Crystal; Space group; measured; Method; Result
Tl2Pb(SeO4)2; No. 166; -; r2SCAN+rVV10; "density ρ 7.21 g/cm3; E_hull (compound itself excluded from the hull) -16 meV per atom; crystal binding energy relative to isolated atoms 3.79 eV atom⁻¹"
SnGeI4; P21/m; -; rev-vdW-DF2; "density ρ 4.98 g/cm3; E_hull (compound itself excluded from the hull) 41 meV per atom"
ScH3 (scandium(III) hydride); No. 223; -; r²SCAN; "density ρ 2.89 g/cm3; E_hull (compound itself excluded from the hull) 96 meV per atom"
HoCuS2; P3m1; -; r2SCAN+rVV10; "density ρ 6.15 g/cm3; E_hull (compound itself excluded from the hull) 10 meV per atom"
HoVO3; Pnma; -; r²SCAN; "density ρ 7.91 g/cm3; E_hull (compound itself excluded from the hull) -44 meV per atom"
AgInP2Se6; R3; -; r2SCAN+rVV10; "density ρ 5.14 g/cm3; E_hull (compound itself excluded from the hull) -20 meV per atom; crystal binding energy relative to isolated atoms 3.23 eV atom⁻¹"
Na3ScF6; Fm-3m; Na3ScF6 (β, P21/c): density = 2.87 g/cm³ (X-ray density, X-ray diffraction); r2SCAN+rVV10; "density ρ 2.70 g/cm3; E_hull (compound itself excluded from the hull) 124 meV per atom; crystal binding energy relative to isolated atoms 4.72 eV atom⁻¹"
MoSeS (molybdenum sulfoselenide); No. 8; -; r2SCAN+rVV10; "density ρ 5.92 g/cm3; E_hull (compound itself excluded from the hull) 3 meV per atom; crystal binding energy relative to isolated atoms 4.80 eV atom⁻¹"
lithium silver chromium oxide (LiAgCrO4); No. 146; -; r2SCAN+rVV10; "density ρ 3.89 g/cm3; E_hull (compound itself excluded from the hull) 37 meV per atom; crystal binding energy relative to isolated atoms 4.49 eV atom⁻¹"
B19 Mg0.5Cd0.5; -; -; r²SCAN; "density ρ 5.44 g/cm3; E_hull (compound itself excluded from the hull) -19 meV per atom; crystal binding energy relative to isolated atoms 1.50 eV atom⁻¹; DOS at the Fermi level 0.27 per eV per atom"
InSiHSe4; P2; -; r2SCAN+rVV10; "density ρ 4.43 g/cm3; crystal binding energy relative to isolated atoms 3.30 eV atom⁻¹"
lithium nickel hydride (Li2NiH4); No. 139; -; r²SCAN; "density ρ 2.46 g/cm3; E_hull (compound itself excluded from the hull) -1 meV per atom; crystal binding energy relative to isolated atoms 2.79 eV atom⁻¹; DOS at the Fermi level 0.11 per eV per atom"